{"formula": "tetragonal ZrVW2", "sg": "No. 123", "xc": "HSE06 hybrid DFT", "lowest q = 0 optical phonon frequency ν_opt (minus sign if imaginary) [1/cm]": 76.29}
{"formula": "monoclinic ZrMo2O8 (zirconium(IV) molybdate)", "sg": "No. 12", "xc": "r2SCAN+D3(BJ)", "lowest q = 0 optical phonon frequency ν_opt (minus sign if imaginary) [1/cm]": 70.41}